Within r2SCAN+rVV10, initially bare rutile GeO2(110), after replacing 0.9 O per nm² by S (1.07 nm^2 surface supercell) (remark: sensitive to the slab's thickness) is found to have a modification-induced vacuum level shift, measured against the potential deep inside the slab of 0.00 eV.

Within HSE06//r2SCAN+rVV10, initially unpassivated 4H-SiC(11$\bar{2}$0) with 7.5 nm⁻² adsorbed F (1.07 nm^2 surface supercell) (remark: r2SCAN+rVV10 missed its lab check on level shifts) is found to have a modification-induced vacuum level shift, measured against the potential deep inside the slab of 1.11 eV.

Within rev-vdW-DF2//r2SCAN+rVV10, β-Si3N4(0001) with 6.0 OH and 6.0 NH per nm², after adsorbing 1.3 HF per nm² (1.50 nm² cell) (remark: a rebuilt layer, which a real surface needn't reach; the starting surface has a lower form) is found to have a modification-induced vacuum level shift, measured against the potential deep inside the slab of -1.11 eV.

initially bare α-quartz SiO2(0001), closed by siloxane bridges, after replacing 0.7 O per nm² by S (1.44 nm² cell) was studied in HSE06//r2SCAN+rVV10, where its modification-induced vacuum level shift, measured against the potential deep inside the slab equals -0.03 eV.

initially adsorbate-free Si(111)-(2×2) with adatoms and rest atoms, bearing 2.0 adsorbed HCl per nm² (1.53 nm^2 surface supercell) was studied in HSE06//r2SCAN+rVV10 (remark: a rebuilt layer, which a real surface needn't reach; r2SCAN+rVV10 missed its lab check on level shifts), where its modification-induced vacuum level shift, measured against the potential deep inside the slab equals 0.30 eV.